Relaxed structures from a DFT study of Hf on Si's site at the perfect screw dislocation in Si (Fd-3m)

They can include metastable forms and reference structures, such as a clean host or a free molecule. Learned potentials proposed many of the starting structures, and made any amorphous part.

The defect in the dipole's cell (HfSi575), relaxed in r2SCAN:
576
Lattice="20.3435 -18.8596 1.9249 19.8426 18.8596 -1.9245 0 0 15.3992" pbc="T T T"
Si 28.893 9.815 -0.937
Si 13.283 8.965 -0.697
Si 26.66 9.068 -0.716
Si 13.279 6.61 -0.629
Si 15.502 9.772 -0.559
Si 24.412 13.009 -0.568
Si 17.764 5.877 -0.459
Si 24.445 5.924 -0.513
Si 19.974 9.04 -0.492
Si 22.196 9.844 -0.527
Si 15.501 12.13 -0.535
Si 22.188 12.203 -0.484
Si 17.719 12.934 -0.453
Si 19.983 6.684 -0.443
Si 17.793 3.523 -0.316
Si 17.697 15.29 -0.331
Si 19.91 16.105 -0.301
Si 19.849 18.457 -0.059
Si 15.734 0.365 -0.027
Si 39.06 0.387 -0.005
Si 13.57 -0.452 0.05
Si 5.595 0.442 0.078
Si 34.654 3.579 0.237
Si 28.796 0.522 0.296
Si 24.642 -3.508 0.396
Si 13.503 -2.811 0.362
Si 5.488 2.786 0.354
Si 26.862 -2.702 0.532
Si 11.318 -3.701 0.647
Si 7.72 3.509 0.604
Si 11.305 -6.02 0.726
Si 7.711 5.883 0.699
Si 29.138 -6.672 0.83
Si 30.02 6.679 0.883
Si 30.016 9.035 0.942
Si 9.926 6.653 1.046
Si 9.925 9.017 0.964
Si 9.054 -6.686 1.053
Hf 32.633 2.26 1.144
Si 31.355 -5.902 1.168
Si 31.321 -3.524 1.248
Si 27.77 5.997 1.204
Si 12.16 9.763 1.182
Si 12.206 2.678 1.348
Si 27.75 3.675 1.283
Si 14.411 5.845 1.343
Si 25.548 9.848 1.254
Si 25.545 12.213 1.307
Si 6.763 -2.664 1.38
Si 16.633 6.646 1.439
Si 23.326 6.706 1.419
Si 16.625 9.003 1.383
Si 23.32 9.063 1.381
Si 18.846 9.807 1.431
Si 14.369 12.936 1.362
Si 4.544 -3.487 1.499
Si 33.544 -2.772 1.462
Si 14.426 3.487 1.492
Si 21.107 5.903 1.489
Si 18.837 12.163 1.467
Si 21.056 12.968 1.463
Si 10.286 -0.549 1.603
Si 18.918 2.736 1.642
Si 25.562 2.793 1.552
Si 21.13 3.547 1.624
Si 21.027 15.322 1.596
Si 33.458 -0.411 1.746
Si 23.335 -0.381 1.925
Si 2.197 0.417 1.899
Si 12.405 0.354 1.884
Si 18.989 0.385 1.907
Si 25.499 0.433 1.851
Si 35.697 0.389 1.871
Si 16.782 -0.43 1.956
Si 6.676 -0.339 2.024
Si 19.162 -16.12 2.166
Si 21.373 -15.304 2.197
Si 21.279 -3.536 2.21
Si 16.831 -2.783 2.187
Si 35.643 2.746 2.203
Si 21.349 -12.949 2.329
Si 19.093 -6.689 2.339
Si 21.309 -5.888 2.349
Si 14.618 -3.587 2.292
Si 23.488 -2.723 2.256
Si 4.364 3.576 2.28
Si 16.905 -12.182 2.376
Si 23.568 -12.147 2.404
Si 16.89 -9.833 2.427
Si 23.565 -9.789 2.438
Si 19.109 -9.041 2.381
Si 14.63 -5.941 2.423
Si 14.686 -12.958 2.472
Si 25.787 -6.628 2.51
Si 10.153 -2.772 2.515
Si 12.409 -9.087 2.632
Si 25.785 -8.983 2.574
Si 12.415 -6.739 2.638
Si 28.03 -3.493 2.577
Si 28.024 -5.862 2.696
Si 8.816 2.868 2.651
Si 30.942 3.647 2.676
Si 28.791 0.581 2.83
Si 31.11 5.96 2.795
Si 8.71 0.562 2.928
Si 28.89 9.835 2.925
Si 7.934 -5.866 3.045
Si 11.06 5.85 3.039
Si 32.504 -6.744 3.091
Si 7.945 -3.498 3.157
Si 30.238 -2.763 3.206
Si 28.801 2.885 3.197
Si 11.063 3.483 3.181
Si 13.285 6.636 3.226
Si 26.659 6.719 3.181
Si 13.277 8.999 3.156
Si 26.66 9.076 3.163
Si 24.438 5.932 3.346
Si 15.501 9.792 3.285
Si 22.194 9.837 3.319
Si 15.489 12.153 3.303
Si 24.41 12.998 3.269
Si 34.691 -3.555 3.393
Si 17.759 5.867 3.386
Si 19.979 6.676 3.402
Si 19.972 9.033 3.354
Si 22.188 12.194 3.362
Si 17.712 12.948 3.393
Si 36.912 -2.771 3.523
Si 3.394 -2.719 3.479
Si 15.567 2.698 3.474
Si 17.783 3.512 3.528
Si 24.451 3.577 3.477
Si 17.685 15.306 3.515
Si 19.9 16.11 3.55
Si 22.242 2.768 3.575
Si 26.762 -0.338 3.728
Si 3.241 -0.378 3.814
Si 36.866 -0.416 3.757
Si 15.606 0.356 3.831
Si 22.289 0.417 3.838
Si 32.468 0.408 3.815
Si 39.077 0.393 3.815
Si 19.827 18.461 3.813
Si 13.381 -0.458 3.932
Si 20.1 -0.401 3.863
Si 5.407 0.436 3.895
Si 22.498 -16.093 4.094
Si 18.034 -15.329 4.124
Si 17.95 -3.566 4.128
Si 20.161 -2.752 4.106
Si 30.37 -0.54 4.127
Si 24.632 -3.487 4.243
Si 13.489 -2.802 4.211
Si 5.475 2.794 4.204
Si 34.489 3.507 4.221
Si 18.01 -12.974 4.277
Si 24.689 -12.93 4.331
Si 20.233 -12.177 4.265
Si 20.222 -9.818 4.308
Si 22.445 -9.016 4.349
Si 15.754 -6.719 4.337
Si 22.437 -6.657 4.298
Si 17.973 -5.92 4.259
Si 15.757 -9.073 4.369
Si 24.659 -5.849 4.392
Si 26.85 -2.665 4.36
Si 32.24 2.749 4.389
Si 13.527 -12.226 4.453
Si 26.911 -12.15 4.502
Si 13.536 -9.875 4.512
Si 26.911 -9.795 4.514
Si 11.257 -3.524 4.462
Si 7.66 3.685 4.49
Si 11.263 -5.899 4.562
Si 7.671 6.004 4.564
Si 29.145 -6.683 4.684
Si 29.14 -9.042 4.759
Si 29.993 6.721 4.769
Si 9.929 9.025 4.814
Si 30.005 9.066 4.816
Si 9.047 -6.663 4.915
Si 9.923 6.667 4.89
Si 31.397 -6.015 5.002
Si 31.405 -3.693 5.068
Si 27.787 5.906 5.076
Si 12.158 9.776 5.056
Si 25.53 9.874 5.106
Si 6.773 -2.697 5.2
Si 12.218 2.648 5.226
Si 27.745 3.532 5.213
Si 14.412 5.831 5.189
Si 16.628 9 5.222
Si 23.313 9.067 5.235
Si 25.529 12.227 5.163
Si 14.376 12.925 5.226
Si 4.551 -3.505 5.335
Si 33.584 -2.783 5.332
Si 14.438 3.469 5.346
Si 21.098 5.908 5.341
Si 16.634 6.641 5.285
Si 23.315 6.71 5.274
Si 18.85 9.806 5.276
Si 18.842 12.165 5.307
Si 21.064 12.97 5.308
Si 8.692 0.531 5.449
Si 25.537 2.789 5.427
Si 21.039 15.327 5.436
Si 18.908 2.739 5.491
Si 21.119 3.553 5.476
Si 33.658 -0.418 5.644
Si 6.573 -0.373 5.728
Si 18.968 0.387 5.735
Si 25.679 0.443 5.674
Si 35.827 0.374 5.742
Si 16.779 -0.432 5.761
Si 23.457 -0.374 5.768
Si 2.194 0.415 5.795
Si 12.302 0.324 5.878
Si 19.163 -16.118 6.01
Si 21.378 -15.311 6.038
Si 16.824 -2.782 6.029
Si 14.614 -3.589 6.138
Si 21.285 -3.53 6.064
Si 23.5 -2.716 6.115
Si 35.66 2.711 6.075
Si 4.36 3.573 6.133
Si 21.357 -12.955 6.178
Si 16.882 -12.204 6.227
Si 19.098 -9.048 6.234
Si 19.091 -6.692 6.193
Si 21.311 -5.886 6.2
Si 14.657 -12.999 6.33
Si 23.575 -12.154 6.254
Si 16.876 -9.848 6.279
Si 23.566 -9.797 6.287
Si 14.63 -5.942 6.266
Si 25.793 -9.016 6.417
Si 12.407 -6.723 6.442
Si 25.785 -6.653 6.354
Si 28.005 -3.5 6.399
Si 8.826 2.754 6.355
Si 12.403 -9.078 6.461
Si 28.009 -5.868 6.538
Si 10.163 -2.882 6.509
Si 31.105 3.489 6.494
Si 31.129 5.861 6.595
Si 30.36 -0.57 6.65
Si 10.267 -0.577 6.782
Si 28.882 9.839 6.791
Si 7.916 -5.861 6.909
Si 30.254 -2.88 6.913
Si 11.043 5.844 6.88
Si 32.501 -6.728 6.986
Si 7.915 -3.496 7.038
Si 11.032 3.477 7.001
Si 26.646 6.737 6.999
Si 13.285 8.962 6.997
Si 26.65 9.084 6.994
Si 28.898 2.767 7.122
Si 13.28 6.608 7.068
Si 15.506 9.766 7.13
Si 15.507 12.121 7.146
Si 24.411 13.008 7.134
Si 17.765 5.88 7.24
Si 24.434 5.931 7.194
Si 19.973 9.041 7.208
Si 22.196 9.844 7.175
Si 22.187 12.203 7.217
Si 17.722 12.931 7.24
Si 34.701 -3.576 7.26
Si 3.415 -2.722 7.319
Si 15.585 2.708 7.336
Si 24.432 3.576 7.344
Si 19.985 6.684 7.259
Si 36.915 -2.779 7.388
Si 22.227 2.768 7.426
Si 17.795 3.525 7.387
Si 17.704 15.286 7.36
Si 19.914 16.102 7.393
Si 32.396 0.34 7.534
Si 22.285 0.414 7.645
Si 19.856 18.454 7.633
Si 3.373 -0.378 7.668
Si 20.079 -0.402 7.69
Si 26.659 -0.372 7.715
Si 36.87 -0.43 7.657
Si 15.736 0.366 7.674
Si 39.06 0.389 7.691
Si 13.571 -0.45 7.751
Si 5.598 0.438 7.775
Si 22.49 -16.091 7.951
Si 18.032 -15.332 7.965
Si 17.94 -3.563 7.975
Si 20.151 -2.753 7.952
Si 28.778 0.534 7.99
Si 5.493 2.783 8.048
Si 18.012 -12.98 8.122
Si 20.231 -12.178 8.109
Si 22.435 -6.664 8.147
Si 17.963 -5.92 8.108
Si 24.639 -3.507 8.094
Si 13.503 -2.808 8.063
Si 34.52 3.473 8.073
Si 24.691 -12.931 8.191
Si 20.222 -9.822 8.155
Si 15.749 -9.079 8.221
Si 22.443 -9.02 8.196
Si 15.744 -6.722 8.188
Si 24.657 -5.865 8.238
Si 26.859 -2.699 8.232
Si 13.52 -12.226 8.302
Si 32.304 2.648 8.255
Si 7.723 3.506 8.3
Si 26.906 -12.131 8.4
Si 13.521 -9.861 8.36
Si 26.907 -9.781 8.391
Si 11.305 -6.016 8.431
Si 11.318 -3.698 8.35
Si 7.711 5.88 8.397
Si 29.141 -6.676 8.528
Si 29.143 -9.039 8.61
Si 30.02 6.661 8.6
Si 9.926 6.648 8.744
Si 9.924 9.01 8.662
Si 30.024 9.024 8.652
Si 9.05 -6.668 8.77
Si 31.357 -5.91 8.865
Si 27.764 6.005 8.906
Si 12.16 9.751 8.878
Si 31.352 -3.538 8.95
Si 12.205 2.679 9.048
Si 27.759 3.687 9.005
Si 14.41 5.846 9.043
Si 25.546 9.851 8.967
Si 25.543 12.216 9.014
Si 6.763 -2.668 9.083
Si 16.632 6.648 9.138
Si 23.328 6.708 9.132
Si 16.624 9.005 9.081
Si 23.319 9.066 9.088
Si 18.846 9.807 9.131
Si 14.386 12.882 9.058
Si 4.542 -3.488 9.199
Si 33.582 -2.805 9.193
Si 14.425 3.488 9.193
Si 21.107 5.905 9.195
Si 18.836 12.163 9.165
Si 21.055 12.968 9.163
Si 10.285 -0.548 9.304
Si 25.572 2.794 9.262
Si 21.13 3.549 9.341
Si 21.026 15.322 9.295
Si 18.918 2.738 9.35
Si 33.474 -0.46 9.475
Si 23.334 -0.382 9.626
Si 2.202 0.415 9.594
Si 12.404 0.355 9.585
Si 18.989 0.387 9.611
Si 25.499 0.433 9.554
Si 35.699 0.359 9.586
Si 16.782 -0.43 9.658
Si 6.675 -0.341 9.725
Si 19.154 -16.119 9.86
Si 21.367 -15.305 9.888
Si 21.275 -3.54 9.909
Si 16.831 -2.783 9.889
Si 35.662 2.703 9.941
Si 21.347 -12.951 10.027
Si 19.086 -6.7 10.039
Si 21.304 -5.895 10.047
Si 14.618 -3.588 9.993
Si 23.485 -2.725 9.954
Si 4.37 3.574 9.971
Si 16.88 -12.219 10.074
Si 23.566 -12.15 10.102
Si 16.873 -9.861 10.127
Si 23.563 -9.792 10.136
Si 19.095 -9.057 10.081
Si 14.63 -5.943 10.125
Si 14.656 -13.024 10.172
Si 25.785 -6.634 10.208
Si 10.152 -2.77 10.217
Si 12.413 -9.091 10.337
Si 25.783 -8.988 10.272
Si 12.416 -6.742 10.34
Si 28.03 -3.506 10.27
Si 31.184 3.461 10.345
Si 28.021 -5.872 10.392
Si 8.814 2.868 10.351
Si 28.796 0.559 10.507
Si 31.161 5.829 10.45
Si 8.709 0.562 10.63
Si 28.905 9.806 10.642
Si 11.059 5.849 10.739
Si 32.507 -6.761 10.786
Si 7.934 -5.864 10.761
Si 28.927 2.86 10.837
Si 7.944 -3.495 10.866
Si 30.242 -2.792 10.89
Si 11.061 3.483 10.881
Si 13.283 6.634 10.926
Si 26.678 6.708 10.899
Si 13.276 8.996 10.858
Si 26.669 9.066 10.869
Si 15.502 9.78 10.992
Si 22.191 9.839 11.023
Si 15.495 12.136 11.014
Si 24.406 13 10.974
Si 34.73 -3.634 11.082
Si 17.757 5.871 11.088
Si 24.452 5.928 11.053
Si 19.977 6.678 11.105
Si 19.969 9.035 11.057
Si 22.185 12.196 11.064
Si 17.714 12.939 11.097
Si 36.929 -2.794 11.223
Si 3.393 -2.719 11.18
Si 15.563 2.699 11.176
Si 17.778 3.514 11.232
Si 24.484 3.574 11.197
Si 17.691 15.295 11.221
Si 22.264 2.769 11.285
Si 19.903 16.107 11.254
Si 36.888 -0.44 11.449
Si 26.768 -0.347 11.422
Si 3.24 -0.378 11.513
Si 15.605 0.357 11.532
Si 22.296 0.417 11.542
Si 32.498 0.353 11.524
Si 39.093 0.38 11.511
Si 19.831 18.457 11.516
Si 13.38 -0.459 11.632
Si 20.104 -0.401 11.564
Si 5.406 0.436 11.595
Si 22.507 -16.094 11.78
Si 18.036 -15.345 11.822
Si 17.951 -3.568 11.828
Si 20.162 -2.753 11.806
Si 30.38 -0.576 11.791
Si 24.63 -3.493 11.939
Si 13.488 -2.803 11.911
Si 5.473 2.794 11.903
Si 34.523 3.478 11.928
Si 18.007 -12.988 11.975
Si 24.688 -12.933 12.029
Si 20.227 -12.18 11.963
Si 20.219 -9.823 12.007
Si 22.441 -9.02 12.047
Si 15.754 -6.727 12.036
Si 22.434 -6.661 11.996
Si 17.972 -5.923 11.958
Si 15.757 -9.084 12.07
Si 24.656 -5.856 12.09
Si 26.849 -2.677 12.05
Si 13.54 -12.246 12.152
Si 26.91 -12.154 12.2
Si 13.54 -9.892 12.213
Si 26.907 -9.801 12.213
Si 11.257 -3.527 12.162
Si 32.319 2.656 12.203
Si 7.657 3.684 12.19
Si 11.264 -5.902 12.264
Si 7.669 6.003 12.264
Si 29.139 -6.698 12.381
Si 29.136 -9.053 12.457
Si 30.063 6.593 12.479
Si 9.927 9.023 12.515
Si 30.037 8.975 12.507
Si 9.055 -6.682 12.622
Si 9.922 6.665 12.591
Si 31.394 -6.043 12.695
Si 31.401 -3.73 12.755
Si 27.829 5.867 12.776
Si 12.157 9.773 12.76
Si 25.533 9.87 12.806
Si 6.77 -2.693 12.904
Si 12.214 2.648 12.926
Si 27.884 3.492 12.913
Si 14.409 5.832 12.891
Si 16.626 9 12.932
Si 23.314 9.066 12.934
Si 25.531 12.224 12.863
Si 14.376 12.908 12.939
Si 4.549 -3.502 13.038
Si 33.612 -2.895 13
Si 14.433 3.47 13.047
Si 21.1 5.907 13.04
Si 16.631 6.641 12.989
Si 23.32 6.708 12.974
Si 18.848 9.806 12.98
Si 18.841 12.164 13.014
Si 21.061 12.972 13.011
Si 25.63 2.784 13.124
Si 21.037 15.329 13.142
Si 8.69 0.532 13.15
Si 18.909 2.738 13.188
Si 21.121 3.552 13.174
Si 33.713 -0.57 13.265
Si 6.57 -0.37 13.431
Si 35.838 0.346 13.427
Si 18.968 0.386 13.434
Si 25.699 0.437 13.376
Si 16.779 -0.434 13.46
Si 23.47 -0.373 13.468
Si 2.195 0.414 13.498
Si 12.3 0.324 13.578
Si 19.201 -16.128 13.688
Si 21.402 -15.314 13.726
Si 16.823 -2.784 13.727
Si 35.759 2.697 13.725
Si 14.613 -3.594 13.837
Si 21.289 -3.53 13.764
Si 23.506 -2.717 13.814
Si 4.359 3.573 13.835
Si 21.355 -12.959 13.874
Si 16.883 -12.213 13.926
Si 19.099 -9.05 13.933
Si 19.092 -6.693 13.892
Si 21.312 -5.886 13.9
Si 14.664 -13.022 14.037
Si 23.573 -12.158 13.952
Si 16.878 -9.855 13.98
Si 23.562 -9.804 13.985
Si 14.629 -5.948 13.964
Si 25.787 -9.027 14.116
Si 12.406 -6.733 14.14
Si 25.773 -6.669 14.052
Si 27.977 -3.535 14.09
Si 8.822 2.754 14.057
Si 12.407 -9.09 14.157
Si 27.994 -5.893 14.234
Si 10.162 -2.883 14.208
Si 30.285 -0.656 14.29
Si 31.18 5.74 14.355
Si 10.266 -0.577 14.481
Si 31.36 3.322 14.463
Si 7.917 -5.863 14.604
Si 30.22 -2.941 14.59
Si 11.042 5.845 14.582
Si 32.497 -6.732 14.689
Si 7.915 -3.497 14.736
Si 11.03 3.478 14.703
Si 26.663 6.717 14.688
Si 29.02 2.754 14.877
Si 34.704 -3.596 14.963
Si 3.413 -2.72 15.023
Si 32.358 0.22 14.979
Si 15.582 2.706 15.033
Si 24.457 3.568 15.017
Si 36.914 -2.787 15.092
Si 22.243 2.766 15.112
Si 22.29 0.413 15.341
Si 3.371 -0.376 15.373
Si 20.082 -0.402 15.387
Si 26.673 -0.376 15.421
Si 36.869 -0.436 15.351
Si 18.1 -15.338 15.641
Si 22.491 -16.092 15.653
Si 17.942 -3.562 15.673
Si 20.154 -2.752 15.65
Si 18.018 -12.982 15.82
Si 20.235 -12.177 15.808
Si 22.435 -6.663 15.847
Si 17.965 -5.918 15.807
Si 24.69 -12.931 15.89
Si 20.225 -9.821 15.854
Si 15.753 -9.077 15.92
Si 22.445 -9.019 15.895
Si 15.746 -6.721 15.886
Si 24.657 -5.866 15.938
Si 13.52 -12.226 15.999
Si 26.905 -12.131 16.1
Si 13.525 -9.863 16.058
Si 26.906 -9.78 16.092
Si 29.142 -9.036 16.311
